## CoCu4Al7 [Cmm2], at 8 GPa
LDA results
mean atomic volume: 12.7 Å^3/atom

## Cr2Mn3Al [P4/mmm], pressurized to 7.5 GPa
rMS-RPBEl results
mean atomic volume: 10.9 Å^3/atom